## Cu<sub>4</sub>Ni<sub>4</sub>Rh(110) in I4/mmm, #139, thickness t = 10.7 Å
WC results
average DOS within approximately ±0.2 eV of the Fermi level: 1.386 states/eV per atom
spin polarization near the Fermi level: -43.14 %
maximum site-projected spin moment: 0.565 μ_B

## Al<sub>2</sub>Ga<sub>3</sub>Y(11-20) in P-3m1, #164, thickness t = 4.5 Å
PBEsol results
remark: doubtful
average DOS within approximately ±0.2 eV of the Fermi level: 0.612 states/eV per atom

## LaNiCu2 in R3m, (11-20) surface, 4.1 Å film
r2SCAN results
average DOS within approximately ±0.2 eV of the Fermi level: 0.563 states/eV per atom

## Al<sub>2</sub>NiPtCo<sub>2</sub> in P4mm, #99
vdW-DF2 results
average DOS within approximately ±0.2 eV of the Fermi level: 0.822 states/eV per atom
spin polarization near the Fermi level: -40.10 %
maximum site-projected spin moment: 1.150 μ_B

## Sn<sub>3</sub>InAg(001) in C2/m, #12, thickness t = 11.6 Å
HSE06 results
average DOS within approximately ±0.2 eV of the Fermi level: 0.337 states/eV per atom

## Cu<sub>5</sub>Au<sub>6</sub>(001) in Immm, #71, thickness t = 11.8 Å
PBEsol results
average DOS within approximately ±0.2 eV of the Fermi level: 0.286 states/eV per atom

## Nb<sub>2</sub>SC MAX phase(11-20), thickness t = 8.2 Å
AM05 results
average DOS within approximately ±0.2 eV of the Fermi level: 0.518 states/eV per atom

## Y5RuIr4 in P4/mmm, (110) surface, 7.2 Å film
HSE12s results
remark: doubtful
average DOS within approximately ±0.2 eV of the Fermi level: 0.440 states/eV per atom

## MnCr<sub>2</sub>, thin (0001)-oriented layer, ~12 Å thick ({111} of the parent cubic lattice), outermost Cr replaced by Mo
PBEsol results
average DOS within approximately ±0.2 eV of the Fermi level: 1.199 states/eV per atom
spin polarization near the Fermi level: 21.51 %
maximum site-projected spin moment: 0.888 μ_B

## Pd<sub>4</sub>RhTi<sub>5</sub> in P4/mmm, #123
r2SCAN+D3(BJ) results
average DOS within approximately ±0.2 eV of the Fermi level: 1.162 states/eV per atom

## Al<sub>4</sub>Ni<sub>2</sub>Co in R-3m, #166
vdW-DF-cx results
average DOS within approximately ±0.2 eV of the Fermi level: 0.273 states/eV per atom

## NbW<sub>2</sub>TiO<sub>8</sub>, thin (010)-oriented layer, slab thickness of about 10 Å, surface indexed in the ordered cell
PBEsol results
average DOS within approximately ±0.2 eV of the Fermi level: 0.583 states/eV per atom

## Hf<sub>4</sub>C<sub>3</sub>(11-20) in R-3m, #166, thickness t = 8.2 Å
PBEsol results
average DOS within approximately ±0.2 eV of the Fermi level: 0.480 states/eV per atom

## Al<sub>5</sub>AgNi<sub>4</sub>(110) in P4/mmm, #123, thickness t = 6.1 Å
LDA results
average DOS within approximately ±0.2 eV of the Fermi level: 0.470 states/eV per atom

## Ga<sub>2</sub>TiZr<sub>2</sub>(100) in P4/mbm, #127, thickness t = 7.0 Å
BEEF-vdW results
average DOS within approximately ±0.2 eV of the Fermi level: 0.880 states/eV per atom
spin polarization near the Fermi level: 5.76 %
maximum site-projected spin moment: 0.968 μ_B

## SnNb<sub>2</sub>Hf(010) in P2<sub>1</sub>/m, #11, thickness t = 3.6 Å
HSE12s results
average DOS within approximately ±0.2 eV of the Fermi level: 0.850 states/eV per atom

## FeScSi(100) in P4/nmm, #129, thickness t = 7.8 Å
r2SCAN results
remark: doubtful
average DOS within approximately ±0.2 eV of the Fermi level: 0.624 states/eV per atom
spin polarization near the Fermi level: -1.14 %
maximum site-projected spin moment: 2.287 μ_B

## AuRa<sub>2</sub>O<sub>3</sub> in Immm, #71
r2SCAN results
average DOS within approximately ±0.2 eV of the Fermi level: 0.072 states/eV per atom

## Mn2Co3Ge in P-3m1, (10-10) surface, 6.9 Å film
r2SCAN results
average DOS within approximately ±0.2 eV of the Fermi level: 0.597 states/eV per atom
spin polarization near the Fermi level: 16.16 %
maximum site-projected spin moment: 3.865 μ_B

## ZnRhHf<sub>2</sub>(110) in P4/mmm, #123, thickness t = 4.6 Å
r2SCAN results
remark: doubtful
average DOS within approximately ±0.2 eV of the Fermi level: 1.207 states/eV per atom

## CoNiTe4 in C2/m, (010) surface, 3.8 Å film
r2SCAN results
average DOS within approximately ±0.2 eV of the Fermi level: 0.694 states/eV per atom

## HfVGa in P4/nmm, (100) surface, 7.4 Å film
HSE06 results
average DOS within approximately ±0.2 eV of the Fermi level: 0.780 states/eV per atom

## V5MoFe4 in P4/mmm, (110) surface, 8.2 Å film
r2SCAN results
remark: doubtful
average DOS within approximately ±0.2 eV of the Fermi level: 0.878 states/eV per atom
spin polarization near the Fermi level: -17.63 %
maximum site-projected spin moment: 2.733 μ_B

## Ni<sub>2</sub>Pt<sub>2</sub>W(100) in C2/m, #12, thickness t = 9.0 Å
r2SCAN+rVV10 results
average DOS within approximately ±0.2 eV of the Fermi level: 0.834 states/eV per atom

## Ti3Nb3GeSi2 in P-62m, (10-10) surface, 11.8 Å film
HSE06 results
average DOS within approximately ±0.2 eV of the Fermi level: 0.620 states/eV per atom

## Al<sub>2</sub>ZnNi<sub>2</sub>(0001) in P-3m1, #164, thickness t = 14.6 Å
MS-PBEl results
average DOS within approximately ±0.2 eV of the Fermi level: 0.473 states/eV per atom

## ZrMo4 in I4/m, (100) surface, 10.7 Å film
r2SCAN results
average DOS within approximately ±0.2 eV of the Fermi level: 0.840 states/eV per atom

## VCoNi2Si5 in Imm2, (010) surface, 5.7 Å film
TM results
average DOS within approximately ±0.2 eV of the Fermi level: 0.570 states/eV per atom

## FeRh2Co in I-4m2, (100) surface, 3.6 Å film
PBEsol results
average DOS within approximately ±0.2 eV of the Fermi level: 1.624 states/eV per atom
spin polarization near the Fermi level: -27.94 %
maximum site-projected spin moment: 3.093 μ_B

## VZnO<sub>3</sub>(001) in Pnma, #62, thickness t = 7.5 Å
r2SCAN results
average DOS within approximately ±0.2 eV of the Fermi level: 0.196 states/eV per atom
spin polarization near the Fermi level: 100 %
maximum site-projected spin moment: 1.358 μ_B

## Bi<sub>2</sub>La<sub>3</sub>Se in P-3m1, #164
HSE03 results
average DOS within approximately ±0.2 eV of the Fermi level: 0.309 states/eV per atom

## SnGaAu<sub>4</sub>Sb<sub>2</sub>(100) in I4/mmm, #139, thickness t = 14.0 Å
HSE06 results
remark: doubtful
average DOS within approximately ±0.2 eV of the Fermi level: 0.410 states/eV per atom